Calculated properties

Task: estimate the DD-RSH-CAM result for Ir on Ti's site in Pb2ZrTiO6 (R3m) (remark: a charge may not be stable).
Answer: most positive stable charge state 5 e

Task: estimate the LC-ωPBE-D3(BJ)/SMD//B3LYP-D4 result for the breaking of the Zn-S bond in a cluster model of ZnS, Zn(OH)(H2O)2-SH, on reaction with H3PO4 in the aqueous phase (3 further explicit waters, etchant at 1 mol/L, a second alternative to the lowest path found, a path on which the metal first binds the new group) (remark: this method missed its lab check; the metal has fewer neighbors than in many solids, so may react far more easily than its film; the metal may hold too few waters; ωB97M-V's barriers on metals are below measured ones).
Answer: Gibbs free energy barrier at 25 °C (largest rise from the reactants or any preceding minimum) 71.4 kJ/mol

Task: estimate the r2SCAN result for Ir segregated to the coincidence interface between Mo(001) and TiN(001) (one solute atom per 0.79 nm², matched at 8:9 surface cells, rotated by 45°, TiN strained by -0.7% and -0.7%) (remark: not checked against measurements; an idealized interface, with no sites tried inside the TiN).
Answer: lowest segregation energy, referenced to a substitutional site in bulk Mo (negative values favour segregation) -2.59 eV

Task: estimate the PBEsol on HSE06 geometries result for an O vacancy with added H (charge +3; 1.4 Å into the amorphous SiO2 from the interface; nearest its centre are H at 0.0 Å, O at 1.0 Å and O at 1.7 Å) in a stack of Hf0.5Zr0.5O2 (orthorhombic, (100) orientation) on SiO2 (amorphous) (remark: atoms' shifts narrowly missed their lab check; one small model of the interface; the alloy is an ordered stand-in; includes a wider rearrangement of the stack; atoms move off their sites; the passivant doesn't stay bonded at the defect).
Answer: defect-induced initial-state O 1s binding-energy shift for one atom 3.4 Å from the defect center (3rd highest value among 3 site types at that distance) 0.56 eV, defect-induced O 1s core-level binding energy shift (initial-state approximation, single atom at 3.4 Å from the defect centre, 2nd highest in value of 3 groups there) 0.72 eV, defect-induced O 1s BE shift without final-state effects (one atom 3.4 Å from the defect center, maximum signed value of the 3 site types there) 0.78 eV and defect-induced initial-state ΔEB(O 1s) for one atom at a distance of 3.5 Å from the defect center 0.55 eV

Q: What does HISS give for O at an interstitial site in amorphous In-Zn oxide (In:Zn = 5:1 at. ratio) (at a site where it rests at charge 0 as a peroxide ion, with O bonded to Zn at 2.02 Å, Zn at 2.04 Å, In at 2.26 Å, and O bonded to In at 2.14 Å, In at 2.15 Å, Fermi level at the conduction band minimum, against ½O2) (remark: a learned potential made the glass; not checked against measurements, and a related check on crystals missed; a single hole may be bound too weakly; one site in one model; includes a lasting rearrangement of the glass)?
A: The ΔEf (charge -1) is -0.50 eV.

Q: What does r²SCAN on PBEsol geometries give for randomly placed Pd atoms on W sites in W (Im-3m) (12.0 per 100 lattice sites)?
A: The approximate W share of the projected DOS at the Fermi level is 85 % and the approximate Pd share of the projected DOS at the Fermi level is 15 %.

Q: What does HISS give for interstitial Na near the interface of amorphous HfO2 on amorphous In3GaZn2O8 (0.5 Å into the amorphous In3GaZn2O8 from interface 2, bonded to 5 O + 1 Zn at charge +1, Fermi level at the VBM of amorphous In3GaZn2O8, against bcc Na) (remark: one site in one model; includes a wider rearrangement of the stack; a hybrid's energy for a metal is a doubtful reference; not checked against measurements)?
A: The ΔEf, charge state +1 is -3.78 eV.

Task: estimate the HSE06 result for an Al–N defect pair (AlIn–NO) in cubic In2O3 (charge +2, spin 1/2, on the In site with 6 O at a mean 2.19 Å, about C1 symmetry, nucleus: N with 1 O at 1.37 Å, 1 Al at 1.91 Å and 1 In at 2.53 Å, part of the defect and with the most spin).
Answer: ¹⁴N A-tensor eigenvalue of smallest magnitude -4.76 MHz, nitrogen-14 hyperfine interaction tensor eigenvalue with the middle absolute value -7.71 MHz, largest-magnitude principal value of the ¹⁴N hyperfine tensor 101 MHz and core contribution to A_iso(¹⁴N) -36.0 MHz